compound & case & functional & remark & log10 A (s⁻¹), reaction from the adsorbed state, 250 °C & log10(k/s⁻¹) from the adsorbed state at 250 °C \\
\hline
clean (0001) facet of Ru & reaction HfCp(NMe2)3 → Hf(C5H5)(NMe2)2* + NMe2* (HfCp(NMe2)3 = (cyclopentadienyl)tris(dimethylamido)hafnium) at a full inhibitor layer of C6H6 (bound by C6H6 → C6H6*; 2.5 per nm²), 1.57 nm² surface unit cell, gas-phase pressure of 10 Pa & transition-state theory on r²SCAN+rVV10 & not checked against measurements; includes a rearrangement of the surface; the inhibitors move aside, over an unknown barrier; with estimated vibrations & 8.4 & -16.3 \\